Calculated properties

At the PBE0-D3(BJ)//ωB97X-D3(BJ) level, the gas-phase dissociative electron attachment e⁻ + Ti(CH2tBu)Cl3 → TiCl3 + CH2tBu⁻ (remark: not checked against measurements) shows an Eth (thermochemical, 0 K) of 2.12 eV.